the gas-phase dissociation SnH(OMe)2⁻ → Sn(OMe)2⁻ + H by ωB97M-V//ωB97X-D3(BJ) (remark: not checked against measurements) → ΔE of dissociation at 0 K 2.82 eV
B27-TiB, r2SCAN structure, axes b < c < a by HSE06 → product of bulk resistivity and electron mean free path for current along a, with constant mean free path 19.6 ×10⁻¹⁶ Ω m², resistivity–mean free path product for transport along b, constant-λ approximation 5.92 ×10⁻¹⁶ Ω m², ρλ along the c axis at constant λ 16.7 ×10⁻¹⁶ Ω m², constant-mean-free-path ρλ (harmonic mean over the three principal axes) 10.7 ×10⁻¹⁶ Ω m²
Ga-doped, O-deficient anatase TiO2 (2 Ga_Ti + 1 V_O in 16 f.u.), lowest arrangement found, stress-free, space group P2/m, the ideal anatase cell's axes a ≤ b, single domain at 0 K and fixed strain by LDA (remark: the same calculation in r2SCAN+rVV10 missed its lab check; its symmetry isn't settled) → mean static relative permittivity 34.4, zero-frequency relative permittivity along a 35.9, total (electronic + ionic) dielectric constant along b 45.0, static relative permittivity along the c axis 22.4
clean RuAl(110) slab, S atom (bonded to O and Cl, and to Al of the surface) of intact adsorbed SOCl2, coverage 1.00 per nm² by r²SCAN ΔSCF on r²SCAN+rVV10 geometries (remark: its lab check passed, but had no case like this; partly dissociated, with a bond stretched by over 18%; at best metastable, as a reacted form is lower) → S 2p3/2 core-level binding energy (CLBE, Fermi-level reference, aligned to one measured peak) 162.91 eV